Calculated properties

Crystal; Case; Method; Remark; Energy of the transition state less that on the clean surface, both relative to the gas [eV]
the reaction Ir(acac)(CO)2* → Ir(CO)2* + acac* on Ir(111) precovered with 5.6 CO per nm²; 1.61 nm² cell, acac: acetylacetonate; rev-vdW-DF2; "this method missed its lab check on clean surfaces' barriers; DFT didn't follow the whole path; it binds differently on the clean surface"; 0.75
N₂O* → NO* + N* on Mo(110) precovered with 10.7 CO/nm²; slab area 1.12 × 10⁻¹⁴ cm² per cell; rev-vdW-DF2; "this method missed its lab check on clean surfaces' barriers; the barrier may be too high, as the path starts above the reactants' lowest state; the clean surface's value is doubtful"; 1.68
reaction Ru(Me-amd)2(CO)2* → Ru(Me-amd)(CO)2* + Me-amd* on Ru(10-15) precovered with 10.6 B per nm²; 1.69 nm² cell, Me-amd: N,N'-dimethylacetamidinate; rev-vdW-DF2; "this method missed its lab check on clean surfaces' barriers; the surface itself rearranges; the search may have missed a lower arrangement of the layer; only an estimate, as no saddle converged; it binds differently on the clean surface"; 2.39
reaction Rh(EtCp)(CO)2* + O* → Rh(cyclo[C(CHCH3)CHCHCHCH])(CO)2* + OH* on Rh(111) precovered with 7.6 O per nm²; slab area 1.57 × 10⁻¹⁴ cm² per cell; r2SCAN+rVV10//rev-vdW-DF2; "the same calculation in rev-vdW-DF2 missed its lab check on clean surfaces' barriers; the layer has a lower arrangement that the search missed; the layer rearranges into a higher form than its reference, and a lower one may exist; the search may have missed a lower arrangement of the layer; the slab's lower magnetic state isn't used; the clean surface's cell may differ in width"; 1.46